DFT results

According to DFT-PBEsol, As2NaSn2 (space group R-3m) (uniaxial strain ε = +1.5% along [1-100]) has a mean transverse strain of -0.451 %.